{"formula": "GeS3Se3Y8", "sg": "R-3m", "case": "V_{S}^{0}, 30-atom host supercell, chemical potentials taken from the elemental phases", "xc": "PBEsol", "defect formation energy [eV]": 4.65}
{"formula": "Al4AsGa2Sb5", "sg": "Pmm2", "case": "V_{Al}^{0} (site 2 of 3), 24-atom host supercell, chemical potentials taken from the elemental phases", "xc": "PBEsol", "remark": "doubtful", "defect formation energy [eV]": 2.10}
{"formula": "ordered In0.25Ga0.75P0.75Sb0.25", "sg": "Pmm2", "case": "V_{In}^{0}, 32-atom host supercell, chemical potentials taken from the elemental phases", "xc": "PET-OMAD-S (machine-learned potential)", "defect formation energy [eV]": 1.19}
{"formula": "HfMoN2", "sg": "P-6m2", "case": "N_{Mo}^{0}, 32-atom host supercell, chemical potentials taken from the elemental phases", "xc": "r2SCAN", "defect formation energy [eV]": 0.62}
{"formula": "ordered MoS0.5SeTe0.5", "sg": "R3m", "case": "S_{Te}^{0}, 24-atom host supercell, chemical potentials taken from the elemental phases", "xc": "HSE06", "remark": "doubtful: it includes the strain energy of another functional's geometry", "defect formation energy [eV]": -1.19}
{"formula": "Bi3Ge4InTe10", "sg": "Pm", "case": "V_{Te}^{0} (site 5 of 10), 36-atom host supercell, chemical potentials taken from the elemental phases", "xc": "LDA", "remark": "doubtful: it includes the strain energy of another functional's geometry", "defect formation energy [eV]": 1.61}
{"formula": "Na2CaSnBr6", "sg": "R3", "case": "neutral H interstitial, 30-atom cell, from the pure elements", "xc": "SCAN+rVV10", "remark": "doubtful: it includes the strain energy of another functional's geometry", "defect formation energy [eV]": 1.90}
{"formula": "F6LiRu", "sg": "P312", "case": "H_{i}^{0}, 24-atom host supercell, chemical potentials taken from the elemental phases", "xc": "PBEsol", "defect formation energy [eV]": -0.84}